Simulation summary

HfTi2VO8 (Cm) was studied in WC (remark: doubtful: it includes the strain energy of another functional's geometry), where its enthalpy of mixing ΔH_mix from the Cm end members Ti3VO8 and Hf3VO8 equals 18.88 meV atom⁻¹.